Crystal & Case & Method & Remark & W 4f7/2 binding energy (referenced to the Fermi level, calibrated to one measured line) [eV] & Binding energy offset of the tungsten 4f7/2 photoemission peak from the substrate's own peak [eV] \\
\hline
bare W(110) surface & surface W atom (bonded to 10 W, and to Si of the adsorbate; level with the adsorbate-free surface's top heavy atom) beside reacted SiF4 (split into F3Si (on W) and F (on W)), coverage 0.88 per nm² & RPBE ΔSCF on r²SCAN+rVV10 geometries & its lab check passed, but had no case like this; other products may be lower & 30.88 & -0.51 \\